{"compound": "LaCl₃(101̄0) slab", "system": "top La atom (originally bonded to 8 Cl) carrying 3 SCH3 (the surface has 3 Cl fewer), lateral cell area of 1.96 nm²", "method": "r²SCAN+rVV10", "Bader charge of the La atom [e]": 2.06, "total Bader charge of the ligands [e]": -1.78, "outward displacement of the La atom [Å]": 0.04, "length of the La atom's shortest bond to the surface [Å]": 2.90, "number of the La atom's remaining bonds to the surface": 5}
{"compound": "BiSbTe₃", "space_group": "P2/m", "system": "lanthanum on the antimony site, alloy with an ordered atomic arrangement", "method": "r²SCAN+rVV10", "Bader charge of the La atom (defect charge 0) [e]": 1.69}